With rev-vdW-DF2, we obtain for SiH2N(CH3)2 adsorbed on Si-terminated C54-TiSi2(111) a total net Bader charge summed over the adsorbate atoms of -0.44 e, an adsorbate-induced work function change, one adsorbate per 1.36 nm² of -0.54 eV and a highest harmonic wavenumber of the adsorbate of 3021 cm-1. With DFT (r2SCAN), we obtain for the 180° domain wall parallel to (213̄0) in AlN (wurtzite, P6_3mc) (an IDB* with a kink every 2½ cells, whose step moves those kinks, at -2% biaxial strain across the polar axis) (remark: not checked against measurements) a domain wall energy per unit area of 305.5 mJ/m², an activation energy per unit area for moving the entire domain wall one step of 246.4 mJ/m² and a polarization jump across the domain wall of 288.5 μC/cm2. Calculations on Al(Me-amd)Cl* → AlCl* + Me-amd* on the Al/Ni-terminated NiAl(110) surface (Me-amd: N,N'-dimethylacetamidinate) with harmonic transition-state theory on RPBE//rev-vdW-DF2 (remark: no saddle was found on the path) yield a log10 k_f(200 °C) in s⁻¹ of 3.4, a log10 k_f(300 °C) in s⁻¹ of 5.0, a log10 k_f(400 °C) in s⁻¹ of 6.1 and a log10 k_b (s⁻¹ per site, unit coverages) at 300 °C of 9.2. Calculations on the gas-phase reaction AgCp → Ag + Cp with a collision-limit estimate on PBE0-D3(BJ) (remark: not checked against measurements) yield an upper bound on log10(k∞/s⁻¹) at 200 °C of 0.5, an upper bound on log10(k∞/s⁻¹) at 300 °C of 3.3 and an upper bound on log10(k∞/s⁻¹) at 400 °C of 5.2. Calculations on a free-standing (101) film of 10 cation layers cut from tetragonal (P42/nmc) HfO2 (indexed on a 3.6 × 3.6 × 5.2 Å cell, bare) with r2SCAN+rVV10 (remark: not checked against measurements; the k-mesh can miss a band edge) yield an electron affinity measured from the bulk E_C to the mean of the two surface vacuum levels of 2.44 eV. With HSE06 on r2SCAN geometries, we obtain for an O atom (bonded to 3 In; to 3 In and 1 Ga without the defect; 3.09 Å from the defect) at an O vacancy holding one H (charge +1; as H on metal; the missing O was bonded to 2 In, 1 Ga and 1 Zn; nearest metals In at 2.0 Å, In at 2.2 Å, Ga at 2.3 Å, Zn at 2.9 Å and Ga at 3.3 Å) in non-crystalline In–Ga–Zn oxide with [In]:[Ga]:[Zn] = 3:1:2 (remark: such values missed their lab check; a learned potential made the glass) a ¹⁷O QCC (C_Q) of 4.36 MHz. With optB88-vdW//r2SCAN+rVV10, we obtain for (1,3-cyclohexadiene)(p-cymene)ruthenium adsorbed on beta-Si₃N₄ (0001) with 6.0 OH and 6.0 NH groups per nm² (1.50 nm² cell) (remark: not checked against measurements; the slab has a lower form) an E_ads of the molecule (negative = bound) of -1.04 eV. Calculations on the reaction O-H* + HfCl4 → O-HfCl3* + HCl at a full inhibitor layer of trimethoxy(propyl)silane (bound by Si(nPr)(OMe)3 + H* → SiC5H13O2* + CH4O; 2.3 per nm²), less one molecule per cell, on hydroxylated m-ZrO₂(1̄11), bridging OH coverage 4.5 nm⁻² (1.33 nm² cell, gas at 10 Pa) with transition-state theory on HSE06-D3(BJ)//r2SCAN+rVV10 (remark: not checked against measurements; no saddle was found; the products lie above the transition state; with estimated vibrations) yield a base-10 logarithm of the per-site net rate in s⁻¹ at 150 °C, assuming no competing reactions of 1.8, a base-10 logarithm of the per-site net rate in s⁻¹ at 250 °C, assuming no competing reactions of 4.0 and a base-10 logarithm of the per-site net rate in s⁻¹ at 350 °C, assuming no competing reactions of 4.1. With DFT-PBEsol, we obtain for Ru solute substituting for Mo at the 71° mixed dislocation with Burgers vector 1/2⟨111⟩ in Mo (space group Im3̄m, No. 229) (Burgers vector 1/2⟨111⟩, line along ⟨111⟩, glide plane (110), one defect per 8.1 Å of line) a shortest interatomic distance to Ru in the bulk crystal of 2.72 Å and a Löwdin atomic charge on Ru (bulk) of 0.14 e. Calculations on the band of the antisymmetric C-H stretch of CH2 bonded to two C (mixed with the antisymmetric C-H stretch of CH3 bonded to C; one mode per cell) at the reacting site after the step O-H* + Si(nPr)(OMe)3 → O-Si(nPr)(OMe)2* + MeOH on α-cristobalite SiO2(101) with 4.9 single silanols per nm² (1.6 nm² cell) with rev-vdW-DF2 (remark: such values missed their lab check in r2SCAN+rVV10; the product may have lower forms) yield a harmonic frequency of 2971 cm-1. With ωB97M-V/C-PCM//B3LYP-D4, we obtain for cleavage by HF in water of the Si–N bond of a corner SiH-NH unit in the silicon nitride cage cluster Si₄(NH)₆ with its remaining corners capped by H (3 further explicit waters, etchant at 1 mol/L, associative path) (remark: this method missed its lab check; ωB97M-V's Si-N barriers are far below those from measured etch rates) a ΔG‡(25 °C, largest rise from reactants or any earlier minimum) of 29.0 kJ/mol and a log10 k (Eyring, per bond, k in s⁻¹, 25 °C, 1 M etchant) of 7.7. With hybrid DFT (HSE06), we obtain for a Mn dopant on a Ga site in GaN (in its lowest form at each charge) (remark: not checked against measurements) a defect level E(0/-1) − E_v, hydrostatic strain with ΔV/V₀ = -1.5% of 1.690 eV, a defect level E(0/-1) − E_v, hydrostatic strain with ΔV/V₀ = +1.5% of 1.575 eV, an ε(0/-1) − E_VBM at -2% biaxial (001) strain of 1.714 eV, an ε(0/-1) − E_VBM at +2% biaxial (001) strain of 1.546 eV, a (0/-1) charge transition level above the VBM at -1% strain under uniaxial stress along [100], most favorable defect orientation of 1.633 eV and a (0/-1) charge transition level above the VBM at +1% strain under uniaxial stress along [100], most favorable defect orientation of 1.619 eV. With ωB97M-V//r2SCAN+rVV10, we obtain for iPrOH adsorbed on bare β-Ga2O3(010) (coverage 0.73 per nm², intact) (remark: the surface is metastable, as it has a lower form) an adsorption energy E_ads (negative = exothermic) of -2.07 eV. Calculations on the reaction Hf(NMe2)4 → C8H23HfN4* + H* (by C-H scission; Hf(NMe2)4 = tetrakis(dimethylamido)hafnium) at a full inhibitor layer of acetic acid (bound by AcOH → C2H3O2* + ½ H2; 7.4 per nm²), less one molecule per cell, on bare W(110) (1.48 nm² cell, gas at 10 Pa) with transition-state theory on r2SCAN+rVV10 (remark: not checked against measurements; a product has no bond to the surface, and might desorb; with estimated vibrations) yield a log10 of the back-reaction rate constant in s⁻¹ at 250 °C of 5.1. With HSE06 on r2SCAN geometries, we obtain for an O atom (bonded to 1 In, 1 Ga and 2 Zn; 3.17 Å from the defect) at an O vacancy (charge +2; the missing O was bonded to 2 In and 1 Zn; nearest metals Zn at 2.0 Å, In at 2.5 Å, In at 2.6 Å, Zn at 2.8 Å and Zn at 3.0 Å) in a-InGaZnO₄ cooled at a rate of 270 × 10¹² K/s (remark: such values missed their lab check; a learned potential made the glass; includes a lasting rearrangement of the glass; the sign means little, as η is near 1) a ¹⁷O QCC (C_Q) of -2.36 MHz. Calculations on substitutional Ti on the W site in freestanding 2H-WS₂ monolayer with hybrid DFT (HSE06) (remark: such sites, shapes and spins missed their lab check) yield a distance from Ti to the nearest S atom, charge state q = +1 of 2.41 Å, a Q_B(Ti) at q = +1 of 1.73 e, a distance from Ti to the nearest S atom, charge state q = 0 of 2.40 Å, a Q_B(Ti) at q = 0 of 1.71 e, a total spin moment, charge state -1 of 1 Bohr magnetons and a distance from Ti to the nearest S atom, charge state q = -1 of 2.41 Å. With DFT (r2SCAN), we obtain for a CuInP2S6-type monolayer of CuInP2S6 (in a form with no polar shift, on the polar form's lattice) (remark: not checked against measurements) a total energy referenced to the polar configuration of 307.36 meV per 10-atom cell. With hybrid DFT (HSE06), we obtain for the polar Pca2₁ phase of ZrO₂ with 12.5 cat.% Lu and compensating vacancies on 3.12% of O sites (stress-free, one quasi-random Zr28Lu4O62 cell) (remark: not checked against measurements; the polar phase is strongly distorted; uncertain, as one strain is very soft) an isotropic aggregate bulk modulus, (K_V + K_R)/2 of 201 GPa and a shear modulus G (VRH) of 86 GPa. Calculations on the (101) surface of Al₃Ta (space group I4/mmm, No. 139) (outer planes as cut: Al/Ta/Al/Al at depths of 0.0/0.9/1.8/2.6 Å, axes: 3.8 × 3.8 × 8.6 Å) with optB88-vdW//rev-vdW-DF2 (remark: not checked against measurements) yield a surface energy per unit area (at mid-range chemical potentials) of 2.37 J/m^2. With ωB97M-V//ωB97X-D3(BJ), we obtain for the gas-phase dissociative ionization e⁻ + Nb(NtBu)(NEt2)2 → Nb(NtBu)(NEt2) + NEt2⁺ (rearranged) + 2 e⁻ (remark: not checked against measurements; a ground state's spin is unsure) a thermodynamic energy threshold E_thr at 0 K of 9.04 eV. Calculations on the ionizing collision of an electron with a free SiCl₂(PH₃) molecule producing SiCl(PH₃) + Cl⁺ + 2e with PBE0-D3(BJ)//ωB97X-D3(BJ) (remark: not checked against measurements) yield a thermodynamic energy threshold E_thr at 0 K of 17.04 eV. Calculations on a substitutional Ir dopant in Si (charge 0, spin 1/2, about C3v symmetry, nucleus: Ir with 4 Si at 2.31 to 2.34 Å, part of the defect and with the most spin) with r2SCAN on HSE06 geometries (remark: transition-metal guests' couplings missed their lab check; the orbital term is left out, and may be large; the isotropic part lacks core polarization; in a test radical the isotropic part was over 25% off the all-electron value) yield an axial ¹⁹³Ir hyperfine coupling b (A∥ = a + 2b) of 24.1 MHz. With transition-state theory on optB88-vdW//r2SCAN+rVV10, we obtain for the reaction Hf(NMe2)4 → Hf(NMe2)3* + NMe2* (Hf(NMe2)4 = tetrakis(dimethylamido)hafnium) at a full inhibitor layer of benzaldehyde (bound by benzaldehyde → C7H5O* + ½ H2; 2.5 per nm²), less one molecule per cell, on bare Ru(0001) (1.57 nm² cell, gas at 10 Pa) (remark: not checked against measurements; the inhibitors move aside, over an unknown barrier; with estimated vibrations) a log10 of the rate constant from the adsorbed state in s⁻¹ at 250 °C of -0.6. With RPBE on rescaled r2SCAN geometries, we obtain for H at a vacancy trap on the Al sublattice of Ni₃Al (space group Pm3̄m, No. 221) (remark: not checked against measurements; run without spin, though r2SCAN would give the crystal moments; run without spin, though it lies lower with spin) a log10 of the vacancy concentration per host atom required to trap 50% of the H at 100 °C of -5.3, a log10 of the vacancy concentration per host atom required to trap 50% of the H at 400 °C of -3.9 and a log10 of the vacancy concentration per host atom required to trap 50% of the H at 800 °C of -3.2.